First-principles data

Compound & Symmetry & Method & Result \\
\hline
RbCd$_2$PuCl$_8$ & P-1 & r²SCAN+rVV10 shifted to the HSE06 gap & refractive index at long wavelengths 1.69; electronic permittivity 2.85; refractive index at 589 nm 1.71; birefringence at long wavelengths 0.041; birefringence at 589 nm 0.043; Abbe number 48 \\
LaCuHf$_2$N$_4$ & Cmcm & r²SCAN shifted to the HSE06 gap & calculated onset above band gap 0.10 eV; onset of direct absorption at 10 per μm 1.95 eV; direct absorption at 589 nm 10 per μm; efficiency of an ideal solar cell 0.5 μm thick by direct absorption 27.4 % \\
SrTeCl$_6$ & R-3 & HSE & calculated least direct gap 3.77 eV; calculated band gap with spin-orbit coupling 3.48 eV; calculated least direct gap with spin-orbit coupling 3.48 eV \\
CrMoS4 & P-6m2 & r²SCAN+rVV10 & resistivity times mean free path along worst axis 855 ×10⁻¹⁶ Ω m² \\
TaPd$_4$Cu$_3$ & I4/mmm & r²SCAN & mean Bader basin volume (Ta) 12.6 Å³; mean Bader basin volume (Pd) 16.0 Å³; mean Bader basin volume (Cu) 11.7 Å³ \\
La$_8$Nb$_7$O$_{22}$ & Ccc2 & r²SCAN & nearest neighbours (Nb–O) 2.10 Å; nearest neighbours (La–O) 2.39 Å \\
Lu3NiGa5 & P-62m & r²SCAN & wavelength (dip in reflectance) 480 nm; reflectance (dip in reflectance) 49 % \\
Eu$_2$TlIn$_3$ & P3m1 & r²SCAN & states at Fermi level with spin-orbit coupling 0.25 per eV per atom \\
C$_8$H$_3$BrS$_3$ & P2$_1$/c & HSE & calculated least direct gap 3.68 eV; calculated band gap with spin-orbit coupling 3.68 eV \\
RuRhCuSi & F-43m & HSE & calculated band gap 0.0 eV \\
YCo2Al5 & Immm & r²SCAN & interband ε2 (0.5 eV) 56; interband ε2 (0.75 eV) 46; interband ε2 (1 eV) 30; interband ε2 (1.25 eV) 22; interband ε2 (1.5 eV) 18; interband ε2 (2 eV) 19 \\
Li$_6$RuN$_4$ & P4$_2$/nmc & r²SCAN & energy above hull 0.0 meV/atom; cohesive energy 3.67 eV/atom; density 3.11 g/cm³ \\